Crystal & Symmetry & Case & Functional & Remark & Result \\
\hline
additional C atom in a-Mo$_{2}$C & - & in one cell, at the highest saddle of the easiest endless path, with nearby atoms C 1.41, Mo 2.05, Mo 2.07, Mo 2.08, Mo 2.60 Å away, without zero-point energy & RPBE on rescaled r2SCAN geometries & not checked against measurements; exchange with the host's own atoms wasn't searched, and may be easier; for H in metallic glasses such barriers are mostly above the measured ones; a learned potential made the glass & activation energy for permeation per atom, referenced to carbon in diamond 2.26 eV; activation barrier for diffusion 2.33 eV \\
tetragonal (P42/nmc) ZrO$_{2}$:Sc,H with Sc at a cation-site fraction of 6.25% and H at an anion-site fraction of 3.12% & - & cell and ions relaxed to zero stress, single Zr$_{30}$Sc$_{2}$O$_{62}$H$_{2}$ SQS cell & r²SCAN & not checked against measurements & ⟨ε$_{∞}$⟩ 5.07 \\
amorphous phase of In-Ga-Zn-O with 2:1:3 cation stoichiometry & - & In atom (neighbours O at 2.10, 2.12, 2.19, 2.22, 2.22 and 2.29 Å; nearest metal Zn at 2.97 Å; 5.39 Å from the defect) at an O vacancy holding one H (charge 0; as H on metal; the missing O was bonded to 1 In and 2 Zn; nearest metals Zn at 1.9 Å, In at 2.2 Å, Zn at 2.2 Å, In at 2.8 Å and Zn at 3.1 Å) & HSE06 on r2SCAN geometries & a learned potential made the glass; it may ionize in a larger cell; this form is never the stable one in HSE06 & site-projected s spin magnetisation (PAW sphere) 0.003 electrons; p-projected spin density integrated over the atomic PAW sphere 0.002 electrons; local d spin magnetization in the PAW sphere 0.001 electrons \\
hydroxylated α-cristobalite SiO$_{2}$(101) (single silanols, 4.9 OH/nm²) & - & Cl atom (in Cl2H2O2W; bonded to W) of the adsorbed product of the step O-WCl3(OH)* + H2O → O-WCl2(OH)2* + HCl (earlier: WCl5 binds at O-H and loses Cl as HCl, then H2O replaces the grafted group's Cl with OH, releasing HCl), θ = 0.61 nm⁻² & r2SCAN ΔSCF on r2SCAN+rVV10 geometries & its lab check passed, but had no case like this; the product may have lower forms & Cl 2p3/2 BE (vs. E$_{vac}$ of the adsorbate-free surface, one-point calibration to experiment) 204.83 eV \\
wurtzite ZnO & - & vacancy–Ag defect pair (V$_\text{O}$–Ag$_\text{Zn}$), charge 0, spin 1/2, about Cs symmetry, nucleus: O with 4 Zn at 1.94 to 1.99 Å, 3.5 Å from the atom with the most spin, mean of 2 alike & HSE & this charge is never the stable one & smallest-magnitude principal value of the ¹⁷O hyperfine tensor -9.02 MHz; oxygen-17 hyperfine interaction tensor eigenvalue with the middle absolute value -9.16 MHz; oxygen-17 hyperfine interaction tensor eigenvalue farthest from zero -22.6 MHz; core contribution to the ¹⁷O Fermi contact term 3.59 MHz \\
HfZrO4 & Pc & Al on Hf's site next to W on Hf's site, polar orthorhombic phase, Hf and Zr in alternate (001) planes, charge -1, spin 1, about C1 symmetry, nucleus: W with 7 O at 1.98 to 2.31 Å, part of the defect and with the most spin & r2SCAN on HSE06 geometries & - & Voronoi spin population of the atom 1.465 electrons \\
initially bare Si(100), with buckled dimers (p(2×2)), after adding 10.2 Cl per nm² & - & one impact of a neutral 25 eV H atom, incident along the normal, aimed at a point 0.1 Å from the highest Si atom, on a line that passes 1.85 Å from Cl 1.0 Å above the top and 0.10 Å from Si at the top, slab at 0 K, at the moment of the greatest force on the projectile & PBEsol on r2SCAN geometries & not checked against measurements; the pseudopotentials make the closest collision's repulsion too low; one trajectory, not a mean & potential energy relative to the slab at rest and the projectile at infinity 23.22 eV \\
corundum (Al$_{2}$O$_{3}$) & - & Ga–Ga defect pair (Ga$_\text{Al}$–Ga$_\text{Al}$), charge -1, spin 1/2, about C1 symmetry, nucleus: O with 3 Al at 1.81 to 1.92 Å and 1 Ga at 1.98 Å, 1.98 Å from the atom with the most spin & r2SCAN on HSE06 geometries & this charge is never the stable one & C$_{Q}$(¹⁷O) 1.85 MHz; Voronoi spin population of the atom 0.099 electrons \\
H transfer to the surface (SiHCl$_{3}$* → SiCl$_{3}$* + H*) on the Si-terminated (112) slab of tetragonal MoSi$_{2}$ with a preadsorbed F layer of 14.5 atoms nm⁻² & - & 1.24 nm² surface supercell & harmonic transition-state theory on r2SCAN+rVV10//rev-vdW-DF2 & the same calculation in rev-vdW-DF2 missed its lab check on clean surfaces' barriers; the surface itself rearranges; the layer has a lower arrangement that the search missed; the layer rearranges into a higher form than its reference, and a lower one may exist; may include a further rebuilding of the surface; may be too fast, as any rise to the separated fragments isn't counted & log10(k$_{f}$/s⁻¹) at 200 °C -4.9; log10(k$_{f}$/s⁻¹) at 300 °C -1.9; log10(k$_{f}$/s⁻¹) at 400 °C 0.2 \\
aminated monoclinic HfO$_{2}$(001) with 3.8 bridging NH$_{2}$ and 3.8 bridging OH per nm² & - & band of the bend of OH bonded to two Hf (the 2nd highest in wavenumber of 3 such; one mode per cell) at the reacting site after the step N-H* + MoO2Cl2 → N-MoO2Cl* + HCl, 1.1 nm² supercell & rev-vdW-DF2 & not checked against measurements; the product may have lower forms & out-of-plane IR intensity per cell 0.1 km/mol \\
SiH$_{2}$Cl$_{2}$* on Si-terminated NiSi$_{2}$(111) precovered with 15.6 Si*/nm² & - & 1.15 nm² surface supercell & optB88-vdW//rev-vdW-DF2 & the same calculation in rev-vdW-DF2 missed its lab check on clean surfaces & adsorbate binding energy (negative = attractive) -0.40 eV; adsorption energy penalty vs. the clean surface (positive = weaker binding) 0.05 eV \\
TiSi$_{2}$ & Cmcm & Cd solute, rich limits from the elemental reference phases or the onset of spontaneous vacancy formation, neglecting secondary compound phases & PBEsol on r2SCAN geometries & not checked against measurements & activation energy for interstitial diffusion at equilibrium under Ti-rich conditions, referenced to the most stable site 6.64 eV; activation energy for interstitial diffusion at equilibrium under Si-rich conditions, referenced to the most stable site 5.63 eV \\
Ru & P6$_{3}$/mmc & atomic silicon adsorbed on the (0001) surface, unreconstructed vicinal (01-19) surface with alternating A and B steps, mean terrace width 10.5 Å, Si at the close-packed B step (triangular microfacet), bound to 1 step-edge, 1 terrace and 2 step-foot Ru atoms, one Si per 8.1 Å of step length & GGA-PBEsol & not checked against measurements; on a coarse k-mesh; may be a saddle & energy relative to the most stable step site 0.38 eV \\
Ir & Fm-3m & iridium vacancy at the 60° dislocation with b = 1/2⟨110⟩, Burgers vector b = 1/2⟨110⟩, ξ = ⟨110⟩, glide on (111), linear defect density of 1 per 8.1 Å & GGA-PBEsol & - & distance of the lowest-energy site from the dislocation core centre 3.6 angstrom \\
clean (110) facet of NiAl & - & ordered monolayer of the carboxylic acid C5H10O2 (R-COOH → RCOO* + ½ H2, R = butyl), 4.33 molecules per square nanometre, with 1 in the computational cell & rev-vdW-DF2 & - & number of tail bonds in the gauche conformation 0 per cell; mean number of adsorbate–substrate bonds 2 per molecule; mean bond length between adsorbate O and surface Al 1.90 angstrom \\
β-Si3N4(0001) with 6.0 NH2 and 6.0 NH per nm² & - & band of the N-H stretch of hydrogen-bonded NH2 bonded to Si (the lower in wavenumber of 2 such; one mode per cell) at the reacting site after the step N-Hf(NH2)(NMe2)2* + NH3 → N-Hf(NH2)2(NMe2)* + HNMe2 (earlier: Hf(NMe2)4 binds at N-H and loses NMe2 as HNMe2, then NH3 replaces the grafted group's NMe2 with NH2, releasing HNMe2), 1.5 nm² cell & GGA-PBEsol & not checked against measurements; another conformer than in r2SCAN+rVV10; the product may have lower forms & out-of-plane IR intensity per cell 120 km/mol \\
unpassivated θ-TaN(0001), Ta-terminated & - & ordered monolayer of the amine C4H11N (R-NH2 → RNH2*, R = butyl), 3.84 molecules per square nanometre, with 2 in the computational cell & BEEF-vdW on rev-vdW-DF2 geometries & not checked against measurements; the uncoated surface has a lower, rebuilt form & per-molecule reaction energy ΔE$_{r}$ (from the uncoated surface and gaseous reactant, ΔE$_{r}$ < 0 favorable) -1.02 eV \\
N-site-doped AlN (P63mc, [Te]/([Te]+[N]) = 6.25%, N_Te = 3.0×10²¹ cm⁻³) & - & periodic dopants in charge state q = 0, undoped lattice parameters from r2SCAN, w/o SOC & LAK on r2SCAN geometries & not checked against measurements; the structure may be peculiar to so small a cell & calculated mean energy of the lowest majority-spin impurity band in the gap above the valence band edge 0.28 eV; calculated minimum energy of the lowest spin-majority impurity band in the band gap, measured from the valence band maximum -0.04 eV; calculated upper edge of the lowest impurity band for majority spin in the forbidden gap relative to the valence-band top 1.35 eV; occupied fraction of the lowest majority-spin defect band in the energy gap 100 %; percentage of the lowest majority-spin impurity band in the gap residing on Te 43 %; tellurium-neighbour weight of the lowest majority-spin impurity band in the gap 9 % \\
rutile GeO$_{2}$ & P4$_{2}$/mnm & substitutional Rh on the Ge site, charge 0, spin 1/2, about D2h symmetry, nucleus: O with 3 Ge at 1.87 to 1.92 Å, 3.46 Å from the atom with the most spin, mean of 4 alike & HSE & - & isotropic ¹⁷O HFCC 0.93 MHz; ¹⁷O anisotropic hfi parameter (A∥ − a)/2 0.27 MHz; C$_{Q}$(¹⁷O) 7.97 MHz; asymmetry of the EFG tensor 0.04; Voronoi spin population of the atom 0.001 electrons; p-projected spin magnetization within the atom's PAW sphere 0.001 electrons \\
amorphous phase of In-Ga-Zn-O with 2:3:1 cation stoichiometry & - & O atom (bonded to 1 In, 2 Ga and 1 Zn; 3.93 Å from the defect) at interstitial H (charge -1; as a hydroxyl; nearest metals Ga at 2.3 Å, Ga at 2.4 Å, In at 2.7 Å, In at 2.8 Å and In at 3.0 Å) & LAK on r2SCAN geometries & such values missed their lab check; a learned potential made the glass; metals trap two of the electrons, and in HSE06 such forms are almost never as stable as charge +1; includes a lasting rearrangement of the glass & C_Q(¹⁷O) 2.09 MHz \\
the reaction CCO* → C2* + O* on Rh(100) & - & - & harmonic transition-state theory on rev-vdW-DF2 & this method missed its lab check on barriers & log10(k$_{f}$/s⁻¹) at 200 °C -14.1; log10(k$_{f}$/s⁻¹) at 300 °C -9.5; log10(k$_{f}$/s⁻¹) at 400 °C -6.3; log₁₀(k_−1/s⁻¹), reverse step, per site with θ = 1 for each reacting adsorbate, T = 300 °C -0.9 \\
β-ZrF4(-111) & - & reaction ZrI3* + F* + HI(g) → ZrI4* + HF(g) at a top Zr atom (originally bonded to 6 F), 1.80 nm² cell & RPBE//r2SCAN+rVV10 & not checked against measurements & reaction energy ΔE for taking up the ligand 0.89 eV \\
bare hexagonal La2O3(0001) & - & reaction La* + 3 CH3COOH(g) → La vacancy holding 3 H + La(CH3COO)3(g) at a top La atom (originally bonded to 6 O), 1.20 nm² cell & r2SCAN+rVV10 & this method missed its lab check on which materials etch & net reaction energy per atom removed -1.44 eV \\
SiC & P6$_{3}$mc & interstitial Ni atom at the C-type core of the Frank partial of vacancy character, 4H polytype, b = 1/4[0001], line direction ⟨11-20⟩, fault plane (0001), lowest-energy core found, one defect every 12.3 Å along the line & dielectric-dependent r2SCAN hybrid on r2SCAN geometries & the same calculation in r2SCAN missed its lab check in Si; the clean core has a lower form, which was corrected for; the core shifts or is rebuilt, so it depends on the defects' spacing & defect–dislocation interaction energy at defect charge q = 0, with attraction counted as positive 3.74 eV \\
gas-phase dissociative electron attachment e⁻ + ScCl2(OtBu) → ScCl(OtBu)⁻ + Cl & - & - & r2SCAN-D4//ωB97X-D3(BJ) & not checked against measurements & thermodynamic energy threshold E$_{thr}$ at 0 K 4.36 eV \\
shorted capacitor of tetragonal (P4mm) PbZr0.5Ti0.5O3 (001) between Ru(0001) electrodes & - & 11 cation planes thick, ending in (Zr,Ti)O2, ordered alloy, hcp Ru strained to fit the film, abrupt single-domain model, planes counted from the interface that the polarization points away from & r2SCAN+rVV10 & not checked against measurements & plane-resolved DOS at E = E$_{F}$ in cation plane no. 1 0.069 per eV per cation; plane-resolved DOS at E = E$_{F}$ in cation plane no. 2 0.0045 per eV per cation; plane-resolved DOS at E = E$_{F}$ in cation plane no. 3 0.0024 per eV per cation; plane-resolved DOS at E = E$_{F}$ in cation plane no. 4 0.00015 per eV per cation; plane-resolved DOS at E = E$_{F}$ in cation plane no. 5 0.00011 per eV per cation; plane-resolved DOS at E = E$_{F}$ in cation plane no. 6 2.5e-05 per eV per cation \\
Ge(100)-(2×1) + 1 Cl per dimer atom + 12.5 O/nm² & - & reaction 1/2 O2(g) → O(surface), surface unit cell of 1.28 nm² & HSE06//r2SCAN+rVV10 & r2SCAN+rVV10 missed its lab check on metals; a rebuilt layer, which a real surface needn't reach & mean energy of reaction for building up this coverage from zero -2.39 eV; mean reaction energy between 6.2 nm⁻² and this coverage -2.50 eV \\
monoclinic ZrO2 & P21/c & N on O's site next to Y on Zr's site, charge -1, spin 1/2, on the O site with 4 Zr at a mean 2.21 Å, about C1 symmetry, nucleus: O with 3 Zr at 2.05 to 2.17 Å, 2.85 Å from the atom with the most spin & r2SCAN on HSE06 geometries & this charge is never the stable one & C$_{Q}$(¹⁷O) -0.52 MHz; Voronoi spin population of the atom 0.032 electrons \\
InGaZnO$_{4}$ (amorphous, quench rate = 3 K/ps) & - & O atom (bonded to 1 In, 1 Ga and 2 Zn at 1.87 to 2.18 Å), defect-free quenched configuration #6 & r²SCAN & such values missed their lab check; a learned potential made the glass & C_Q(¹⁷O) -2.23 MHz; asymmetry η$_{Q}$ of the quadrupole coupling tensor 0.72 \\
alpha-GaN & - & Ga–P defect pair (Ga$_\text{i}$–P$_\text{N}$), charge +1, C1 symmetry, local vibrational mode: the highest of 4 found about its light atoms, in a phonon gap & r²SCAN & its lab check passed, but had no case like this & harmonic vibrational frequency 482 cm^-1 \\
the gas-phase protolysis SiCl(CH3)3 + PH3 → CH3Si(CH3)2PH2 + HCl & - & - & r2SCAN-D4//ωB97X-D3(BJ) & the same calculation in ωB97M-V missed its lab check on activation energies & relative enthalpy ΔH of the singlet TS in step 2 of 2 at 298 K (separated reactants as zero) 136.1 kJ mol⁻¹ \\
anatase TiO$_{2}$(001) hydroxylated to 4.7 terminal OH groups/nm² & - & F atom (bonded to Cl) of intact adsorbed ClF3, θ = 0.78 nm⁻² & HSE06 ΔSCF on r2SCAN+rVV10 geometries & its lab check passed, but had no case like this; the real surface's full reconstruction is left out; partly dissociated, with a bond stretched by over 18%; less sure, as electrons probably drifted into a level that the hole pulls down & F 1s BE (vs. E$_{vac}$ of the adsorbate-free surface, one-point calibration to experiment) 689.47 eV \\